Simulation summary

formula & system & method & remark & EA [eV] \\
\hline
Sn3S5Se & 2D form & GGA-PBE & doubtful & 5.17 \\
W3Se5S & 2D form, +0.5% biaxial strain in its plane & GGA-PBE & doubtful & 3.58 \\
GaIn4AlS6 & 2D form, on the lattice of AlIn4GaSe6 & r²SCAN+D4 & doubtful & 4.76 \\
ordered Hf0.5Zr0.5NCl & 2D form & HSE & doubtful & 4.18 \\
W2SSe3 & sheet & HSE06@PBE & doubtful & 3.03 \\
ordered W0.25Mo0.75O3 & 2D form, +1% uniaxial strain in its plane, at right angles to a shortest lattice vector & HSEsol & doubtful & 8.03 \\
GeO & sheet & rev-vdW-DF2 & doubtful: it relaxed to a cell whose proportions differ from the given one's by over 8% & 2.90 \\
ordered MoS0.5Se1.5 & 2D form, +2% uniaxial strain in its plane, at right angles to a shortest lattice vector, other dimensions held & PBE+rVV10L & doubtful & 3.92 \\
Sn3Se5S & sheet, +1% biaxial strain in its plane & LDA & - & 5.61 \\
molybdenum disulfide & 2D form, +1.6% biaxial strain in its plane & AM05 & - & 4.33 \\
BiSbTe3 & 2D form & HSE06@PBE & doubtful & 4.11 \\
Ge2NCl & sheet, +2% biaxial strain in its plane & GGA-PBE & - & 3.96 \\